Crystal & Space group & Case & Theory & Remark & Result \\
\hline
CuBiSF$_2$ (100) surface & Cmcm, No. 63 & 7.7 Å thick film & HSE06 & - & calculated smallest direct gap 3.438 eV \\
BaIr$_4$In$_6$ (100) surface & I-42m, No. 121 & 10.5 Å thick film & PBEsol & - & surface energy 1.4 J/m2 \\
SrCaZnP$_2$ (010) surface & Cmc2$_1$, No. 36 & 8.0 Å thick film & PBEsol & - & surface energy 0.9 J/m2 \\
TiRuPtSn & Imm2, No. 44 & - & r2SCAN & - & volume 16 Å³/atom \\
La$_2$IrPd (110) surface & P4/mmm, No. 123 & 10.1 Å thick film & HSEsol & - & density of states within about 0.2 eV of the Fermi level 0.515 states/eV per atom \\
YIn$_6$ & - & (100)-oriented slab, thickness ≈ 10 Å, Sn substituted for the outermost In & vdW-DF3-opt1 & - & density of states within about 0.2 eV of the Fermi level 0.527 states/eV per atom \\
Y3NiGa3Sn2 & P-62m & - & SevenNet-0 (machine-learned potential) & without LO-TO splitting & top optical phonon 161 cm-1 \\
Li$_2$TlMnBr$_6$ (100) surface & P-1, No. 2 & 5.2 Å thick film & PET-OMat-S (machine-learned potential) & - & surface energy 0.1 J/m2 \\
orthorhombic CaZrO$_3$ & Pnma, No. 62 & substitutional As impurity at the O site (4-fold site), on 1 of 24 sublattice sites & PBEsol+SOC & - & net spin moment of the cell 0.995 μB; largest spin moment on one atom 0.321 μB; largest orbital moment on one atom, in size 0.044 μB \\
HfWRuC & P-6m2 & neutral W vacancy, 32-atom cell & PBEsol & - & density of states within about 0.4 eV of the Fermi level 0.578 states/eV per atom \\
MnCu4S5 & I-4 & (100) surface, 12.1 Å film & HSE06 & doubtful: it includes the strain energy of another functional's geometry & surface energy 0.5 J/m2 \\
Sr2La2O5 & Cmce & - & TM & - & calculated widest gap near the Fermi level 3.412 eV; calculated gap between filled and empty levels 3.412 eV \\
Mg2Cd4Se5Te & P3m1 & Zn substituting for Mg (next to 3 Se and 1 Te), 1 in 8 & LDA & doubtful: it includes the strain energy of another functional's geometry & substitution energy 1.5 eV \\
Fe2Co2Al & R-3m & - & MACE-MPA-0 (machine-learned potential) & - & energy of formation -0.2 eV/atom \\
Sr$_2$CaBN$_3$ (110) surface & P4/mmm, No. 123 & 7.8 Å thick film & HSE06 & - & surface energy 0.5 J/m2 \\
Nb$_2$C & P-3m1, No. 164 & substitutional Zr impurity at the Nb site, on 1 of 18 sublattice sites & BLYP & - & density of states within about 0.4 eV of the Fermi level 0.557 states/eV per atom \\